First-principles data

With DFT-HSE06, we obtain for a neutral V$_{Al}$ center (site 4 of 4) in Al$_6$As$_5$Sb [R3, #146] (supercell size: 48 atoms) a calculated maximum gap around the Fermi energy of 1.870 eV and a calculated HOMO-LUMO gap of 0.000 eV.

With DFT-HSE06, we obtain for the (001) facet of GaScO$_3$ [C2/c, #15] (film thickness 10.6 Å) a calculated minimum direct band gap of 4.838 eV.

With rev-vdW-DF2, we obtain for the (11$\bar{2}$0) facet of SnLiBr$_3$ [R3c, #161] (film thickness 7.2 Å) (remark: doubtful: it includes the strain energy of another functional's geometry) a surface energy γ of 0.3 J/m2.

Calculations on an As$_{Te}$ center in TaHfSe$_3$Te [P3m1, #156] (on 1 of 4 sublattice sites) with rev-vdW-DF2 yield a DOS near E$_F$ (about ±0.4 eV) of 0.360 states/eV per atom.

Calculations on Ni$_5$FeAs [P4/mmm, #123] with mBEEF yield a DOS near E$_F$ (about ±0.4 eV) of 0.532 states/eV per atom, a degree of spin polarisation around E$_F$ of -36.04 % and a highest spin moment of any atom of 3.325 μB.

Calculations on a Br$_{Cl}$ center (next to 5 Ag and 1 Na) in Ag$_2$NaCl$_3$ [I4/mmm, #139] (on 1 of 15 sublattice sites) with SCAN yield a calculated maximum gap around the Fermi energy of 1.725 eV and a calculated HOMO-LUMO gap of 1.725 eV.

Calculations on CoPt2Ni2Si4 [P3m1] with DFT-PBEsol yield a C$_{33}$ of 247.3 GPa, a C$_{44}$ of 4.56 GPa and a ν$_H$ of 0.427.

Calculations on a neutral V$_{Pt}$ center (next to 3 Ni and 9 Pt) in NiPt$_3$ [P$\bar{6}$m2, #187] (36-atom host supercell, Pt-rich regime) with DFT-PBEsol yield a formation enthalpy of 1.3 eV.

Calculations on Pd3InSn [C2/m] with SevenNet-0 (machine-learned potential) yield a heat of formation of -0.5 eV per atom.

With DFT-PBEsol, we obtain for a neutral V$_{Ru}$ center (next to 2 Nb and 6 Ti) in Ru$_6$NbTa$_2$Ti$_3$ [P4mm, #99] (24-atom host supercell, chemical potentials taken from the elemental phases) a formation enthalpy of 1.9 eV.

Calculations on WMoZr$_2$Si$_2$ [C2/m, #12] with AM05 yield a calculated energy band gap of 0.0 eV.

Calculations on Se substituting for As (next to 3 As and 1 Fe) in FeAs4 [C2/m] (1 in 24) with SevenNet-l3i5 (machine-learned potential) yield a substitutional energy of 0.1 eV.

With r2SCAN+D3(BJ), we obtain for a neutral Bi-on-Cd antisite (next to 6 S) in CdBiS2Cl [C2/m] (30-atom cell) (remark: doubtful) a net μ$_{spin}$ per cell of 1 μB.

With DFT-PBEsol, we obtain for Ba5Co5O14 [P-3m1] a heat of formation of -1.9 eV per atom.

With DFT-PBEsol, we obtain for the (10-10) surface of Fe3Sn [P63/mmc] (4.6 Å film) a work function Φ of 4.6 eV.

With DFT (LDA), we obtain for the (010) facet of Ga$_2$Au$_4$Y$_3$ [C2/m, #12] (film thickness 9.0 Å) (remark: doubtful: it includes the strain energy of another functional's geometry) a surface energy γ of 1.6 J/m2.